DFT results

Compound; Symmetry; Functional; N(E) within ~0.2 eV of EF [states/eV per atom]
Al3 Ge2 Mg3 Pt1; P-62m; r2SCAN; 0.202